Calculated properties

| formula | symmetry | theory | result |
|---|---|---|---|
| ScAu2Sb | I4/mmm | r2SCAN meta-GGA | V/N 20 Å³/atom |
| SrNiCu2 | R3m | N12 | electronic density of states near the Fermi level (within about 0.2 eV) 0.457 states/eV per atom; ⟨vF⟩ 5.311 10⁵ m/s |
| IrRhP2S2 | P21 | DFT (PBEsol) | speed of sound (shear waves, polycrystal) 3.977 km/s; Debye temperature ΘD from the average sound velocity 534.5 K |
| SrMoS4 | I4_1/a | HSE06 hybrid DFT | computed smallest valence-to-conduction band gap at the same k-point 1.628 eV |